DFT-HSE06 gives Au2In2PdSb (R3m) an electronic density of states near the Fermi level (within about 0.2 eV) of 0.357 states/eV per atom.
AM05 gives wurtzite beryllium sulphide ((0001) in-plane biaxial strain of +2%, no out-of-plane cell relaxation) a calculated lowest direct band-gap energy E_dir of 4.821 eV.
HISS predicts that ZnGa₂SiAsP₃ (Cm) has a highest zone-center phonon frequency of the computed cell of 497.5 cm^-1 and an energy of mixing ΔE_mix (reference states: ZnGa₂SiAs₄ and ZnGa₂SiP₄, both in space group I4̄2m) of 4.507 meV per atom.
DFT-r2SCAN predicts that AgHg2BSe4 (I-4) (+1.6% biaxial strain in the (001) plane) has a relative change in the (001) interplanar spacing of -2.228 %.
DFT-r2SCAN predicts that Nb₄InSiC₂ (P6̄m2) has a density of 7.510 g/cm³, a mean nearest-neighbour (NN) spacing of 2.359 Å, an a of 3.206 Å, a unit-cell edge length c of 13.38 Å and an average nearest-neighbor distance at the 12-coordinate Si site of 2.929 Å.
DFT-r2SCAN gives Y₃PdAg₂ (P4/mmm) an average volume per atom of 23.0 Å³ per atom.
DFT-r2SCAN gives Cd₃MgSSe₃ (Pm) a Cd–neighbour distance averaged over the 4 closest atoms of 2.630 Å.
DFT-HSE06 gives SnPbGe3Si3 (Pm) (+0.8% biaxial strain in the (001) plane) a calculated bandgap of 0.16 eV.